First-principles data

r2SCAN meta-GGA predicts that a neutral Au-on-Mg antisite in Mg2MnAu9 [P4/mmm] (24-atom cell) has a density of electronic states g(E) within roughly 0.4 eV on either side of the Fermi level of 0.297 states/eV per atom, a spin polarization near E_F of -9.53 %, a net spin magnetic moment per cell of 9.391 μ_B and a largest atomic spin magnetic moment of 4.494 μ_B.
DFT-LDA predicts that a neutral vacancy on the As sublattice in B6N3P2As [P3m1] (48-atom cell) has a density of electronic states g(E) within roughly 0.4 eV on either side of the Fermi level of 0.085 states/eV per atom.
r2SCAN meta-GGA predicts that TaCr2 [Fd-3m] has a density of electronic states g(E) within roughly 0.4 eV on either side of the Fermi level of 0.971 states/eV per atom.
HSE06 hybrid DFT gives Zr2TiNbN4 [P4mm] a density of electronic states g(E) within roughly 0.4 eV on either side of the Fermi level of 0.299 states/eV per atom.
r2SCAN+SOC gives an In dopant on a Sn site in YRh2Sn [I4/mmm] (1 in 8) a density of electronic states g(E) within roughly 0.4 eV on either side of the Fermi level of 0.402 states/eV per atom.
r2SCAN meta-GGA predicts that an Ir dopant on a Co site in hexagonal MnCoGe [P63/mmc] (1 in 12) has a density of electronic states g(E) within roughly 0.4 eV on either side of the Fermi level of 0.461 states/eV per atom, a spin polarization near E_F of -7.87 %, a net spin magnetic moment per cell of 51.82 μ_B and a largest atomic spin magnetic moment of 3.693 μ_B.
OFR2 gives a neutral Ti-on-Al antisite defect (site 2 of 3) in TiRh4Al3 [P4/mmm] (32-atom cell) a density of electronic states g(E) within roughly 0.4 eV on either side of the Fermi level of 0.614 states/eV per atom.
HSE06 hybrid DFT predicts that Hf2PdSi2 [C2/m] has a density of electronic states g(E) within roughly 0.4 eV on either side of the Fermi level of 0.309 states/eV per atom.